We ran r2SCAN on Ru<sub>2</sub>TiSn (P4/mmm) and found that its shortest Ru–Sn bond length is 2.71 Å and its shortest Ru–Ti bond length is 2.71 Å.
We ran r2SCAN+rVV10 on C<sub>16</sub>H<sub>14</sub>N<sub>4</sub> (P-1) and found that its energy separation ΔE to the next valence band is 0.01 eV.
When NaAgFeCl4 (I212121) is calculated with r2SCAN+U, the m<sub>e</sub>* along b is 21 m_0.
When Tl<sub>3</sub>Tb<sub>2</sub>SbSe<sub>6</sub> (C2/m) is calculated with r2SCAN+rVV10, the electron density-of-states effective mass is 0.27 m_0, the 300 K effective density of conduction-band states N<sub>C</sub> is 3.6e+18 cm^-3, the E<sub>CB2</sub> − E<sub>CB1</sub> is 0.77 eV, the m<sub>h</sub>* is 0.40 m_0, the valence band DOS mass is 0.41 m_0 and the effective DOS N<sub>v</sub> (T = 300 K) is 6.7e+18 cm^-3.
We ran r2SCAN+U on LuVF<sub>7</sub> (P2<sub>1</sub>/m) and found that its formation enthalpy is -3.6 eV per atom.
We ran r2SCAN on BaSrCu<sub>2</sub>Ge<sub>2</sub> (P-3m1) and found that its G-modulus is 24.5 GPa, its Young's modulus of elasticity is 63.9 GPa, its negative ratio of transverse to axial strain is 0.30, its theoretical density is 5.59 g/cm^3, its incompressibility K is 53.5 GPa and its universal anisotropy factor A<sub>U</sub> is 0.29.
When Ba<sub>3</sub>TeSe<sub>2</sub> (P-3m1) is calculated with r2SCAN+rVV10, the computed smallest direct gap including spin–orbit coupling (SOC) is 2.11 eV.
We ran r2SCAN+rVV10 on K<sub>2</sub>WSe<sub>4</sub> (Pnma) and found that its effective hole mass parallel to b is 0.51 m_0, its hole effective mass along c is 2.4 m_0 and its hole effective mass along [100] is 2.7 m_0.
We ran r2SCAN on Ca<sub>5</sub>Au<sub>2</sub>Zn (I4/mcm) and found that its density of states at the Fermi energy including spin-orbit interaction is 0.69 per eV per atom.
We ran r2SCAN on Cu<sub>2</sub>Zn<sub>2</sub>Ga (C2/m) and found that its Cu 3d orbital occupancy per atom is 9.8, its barycentre of the filled part of the Cu 3d band referenced to the Fermi energy is -3.71 eV, its Zn 3d orbital occupancy per atom is 10, its barycentre of the filled part of the Zn 3d band referenced to the Fermi energy is -8.13 eV, its Ga 4s orbital occupancy per atom is 1.5 and its barycentre of the filled part of the Ga 4s band referenced to the Fermi energy is -7.26 eV.
We ran HSE06 on RbFeCr<sub>2</sub>O<sub>8</sub> (Pnma) and found that its maximum absolute site-projected moment within Fe spheres is 4.03 Bohr magnetons.
When C10H16N2O9S3 (P-1) is calculated with r2SCAN+rVV10, the C 2p orbital occupancy per atom is 2.8, the normalized first moment of the occupied C 2p projected density of states about the VBM is -4.81 eV, the H 1s orbital occupancy per atom is 0.7, the normalized first moment of the occupied H 1s projected density of states about the VBM is -4.83 eV, the O 2p orbital occupancy per atom is 4.7 and the normalized first moment of the occupied O 2p projected density of states about the VBM is -2.83 eV.